First-principles data

Q: What does PBEsol give for a neutral native vanadium interstitial in VSiC$_{2}$ in P3m1 (48 atoms per supercell, pure elements as reference)?
A: The E$_{f}$ is -0.23 eV.

Task: estimate the PBEsol result for a neutral titanium vacancy in TiMnO$_{4}$ in Cccm (36 atoms per supercell, pure elements as reference).
Answer: E$_{f}$ 11.56 eV

Q: What does SG4 give for a neutral carbon vacancy (site 1 of 2) in HfTa$_{5}$C$_{6}$ in C2/m (36 atoms per supercell, pure elements as reference) (remark: doubtful: it includes the strain energy of another functional's geometry)?
A: The E$_{f}$ is 0.70 eV.

Task: estimate the r2SCAN result for a neutral nitrogen vacancy (site 3 of 4) in Al$_{3}$N$_{2}$As in P3m1 (36 atoms per supercell, pure elements as reference).
Answer: E$_{f}$ 5.42 eV

Task: estimate the HSE06 result for neutral nickel on the lanthanum site in La$_{2}$NiGeO$_{6}$ in C2/m (30 atoms per supercell, pure elements as reference) (remark: not the ground state; doubtful: it includes the strain energy of another functional's geometry).
Answer: E$_{f}$ 7.77 eV

Q: What does r2SCAN give for a neutral Te-on-In antisite in CuInTe2 in R3m (28-atom cell, from the pure elements)?
A: The E$_{f}$ is 1.87 eV.

Task: estimate the SevenNet-l3i5+D3(BJ) (machine-learned potential) result for a neutral oxygen vacancy (3-fold site) in ZnIn$_{2}$TiO$_{6}$ in R3 (40 atoms per supercell, pure elements as reference).
Answer: E$_{f}$ 4.60 eV

Task: estimate the r²SCAN+SOC result for a neutral tellurium vacancy in PtGeTe in P2$_{1}$3 (24 atoms per supercell, pure elements as reference) (remark: doubtful: it includes the strain energy of another functional's geometry).
Answer: E$_{f}$ 2.43 eV

Task: estimate the r2SCAN result for neutral lead on the zinc site in La$_{5}$ZnPb$_{3}$ in P6$_{3}$/mcm (36 atoms per supercell, pure elements as reference).
Answer: E$_{f}$ -0.87 eV

Q: What does HSE06 give for neutral titanium on the hafnium site in Hf$_{2}$TiSi$_{2}$ in P4/mbm (30 atoms per supercell, pure elements as reference) (remark: doubtful: it includes the strain energy of another functional's geometry)?
A: The E$_{f}$ is 0.26 eV.

Q: What does r²SCAN+SOC give for a neutral Cu vacancy (next to 2 Au, 3 Cu and 5 Sn) in AuCu5Sn4 in P1 (30-atom cell, from the pure elements) (remark: doubtful: it includes the strain energy of another functional's geometry)?
A: The E$_{f}$ is -0.45 eV.

Q: What does r2SCAN give for a neutral Al-on-Ga antisite in In3Ga2AlSb6 in P2 (24-atom cell, from the pure elements)?
A: The E$_{f}$ is -0.12 eV.

Q: What does PBEsol give for a neutral palladium vacancy (10-fold site) in MnPd$_{5}$Bi in P4/mmm (28 atoms per supercell, pure elements as reference)?
A: The E$_{f}$ is 1.27 eV.

Task: estimate the PET-OMat-S (machine-learned potential) result for a neutral hafnium vacancy in ScHfPd$_{6}$ in P6$_{3}$/mmc (32 atoms per supercell, pure elements as reference).
Answer: E$_{f}$ 4.90 eV

Q: What does r²SCAN-L give for a neutral Sn vacancy in Ni3InSnSe2 in R-3m (28-atom cell, from the pure elements) (remark: doubtful: it includes the strain energy of another functional's geometry)?
A: The E$_{f}$ is 1.09 eV.

Task: estimate the BEEF-vdW result for a neutral fluorine vacancy (site 2 of 3) in ZnInF$_{5}$ in C2/c (28 atoms per supercell, pure elements as reference) (remark: doubtful: it includes the strain energy of another functional's geometry).
Answer: E$_{f}$ 4.70 eV

Q: What does r²SCAN+rVV10 give for neutral gallium on the platinum site (site 3 of 4) in FePt$_{9}$Ga$_{2}$ in P4/mmm (48 atoms per supercell, pure elements as reference) (remark: not the ground state; doubtful: it includes the strain energy of another functional's geometry)?
A: The E$_{f}$ is -0.82 eV.

Q: What does r2SCAN give for a neutral nitrogen vacancy (site 3 of 3) in ZrNb$_{5}$N$_{6}$ in P$\bar{6}$m2 (48 atoms per supercell, pure elements as reference)?
A: The E$_{f}$ is 3.34 eV.

Task: estimate the r2SCAN result for a neutral native strontium interstitial in SrAg$_{3}$Se$_{3}$ in R$\bar{3}$ (28 atoms per supercell, pure elements as reference).
Answer: E$_{f}$ -5.75 eV

Q: What does HSE06 give for a neutral selenium vacancy in a sheet of BiSeBr (36 atoms per supercell, pure elements as reference)?
A: The E$_{f}$ is 2.13 eV.

Task: estimate the GAM result for a neutral Pt-on-Ti antisite (10-fold site) in Ti2PtNiSi2 in R3m (24-atom cell, from the pure elements).
Answer: E$_{f}$ 2.72 eV

Q: What does MACE-MPA-0 (machine-learned potential) give for a neutral Ir vacancy in NbIrCo4 in F-43m (24-atom cell, from the pure elements)?
A: The E$_{f}$ is 2.79 eV.

Q: What does r²SCAN+rVV10 give for neutral calcium on the zinc site in BaCa$_{2}$ZnSe$_{4}$ in Cmcm (32 atoms per supercell, pure elements as reference)?
A: The E$_{f}$ is -1.41 eV.

Q: What does HSE06 give for a neutral native germanium interstitial in La$_{3}$Pt$_{4}$Ge$_{2}$ in C2/m (27 atoms per supercell, pure elements as reference) (remark: doubtful: it includes the strain energy of another functional's geometry)?
A: The E$_{f}$ is -0.05 eV.